First-principles data

compound & method & formation energy per atom [eV per atom] \\
\hline
CsCl-type CoFe & DFT (PBE) & -0.06 \\